Within DFT (r2SCAN), Ni3Cu2 in R-3m is found to have an energy width ΔE of the hyperbolic window of 0.00 eV and an average interband ε₂ between 800 and 2500 nm of 34.
Mn24Fe5 in Fmm2 was studied in DFT (r2SCAN), where its d ln μ/d ln V of the magnetic moment μ equals 0.90 and its bulk modulus equals 73.0 GPa.